Calculated properties

formula & space group & method & result \\
\hline
La6Si2Te3Se & C2/m & r2SCAN+rVV10 & mean Bader basin volume (La) 24.2 Å³; mean Bader basin volume (Si) 37.0 Å³; mean Bader basin volume (Te) 42.7 Å³; mean Bader basin volume (Se) 34.6 Å³ \\
NaErS2O8 & P21/m & DFT-r2SCAN & mean Bader basin volume (Na) 8.6 Å³; mean Bader basin volume (Er) 12.4 Å³; mean Bader basin volume (S) 3.4 Å³; mean Bader basin volume (O) 15.3 Å³ \\
CuNi2Mg2Sc5 & P4/mbm & DFT-r2SCAN & mean Bader basin volume (Sc) 13.7 Å³; mean Bader basin volume (Mg) 14.8 Å³; mean Bader basin volume (Ni) 32.2 Å³; mean Bader basin volume (Cu) 30.2 Å³ \\
InAg6Sb & P-6m2 & DFT-r2SCAN & mean Bader basin volume (Ag) 18.2 Å³; mean Bader basin volume (In) 19.4 Å³; mean Bader basin volume (Sb) 22.9 Å³ \\